Simulation summary

CaAu2BeGa (P4/nmm, #129)
functional: r²SCAN
density: 9.08 g/cm3
energy of cohesion: 3.59 eV/atom
D(EF): 0.409 per eV per atom